r2SCAN on r2SCAN+rVV10 geometries predicts that intact adsorbed Zr(NMe2)4 on am-SiO₂ with a surface OH concentration of 4.1 per nm² (0.69 nm⁻² coverage) (remark: one small patch, and a learned potential made the glass; the surface is metastable, as it has a lower form; at best metastable, as a reacted form is lower) has an adsorbate-induced vacuum level shift relative to the adsorbate-free surface of -0.53 eV.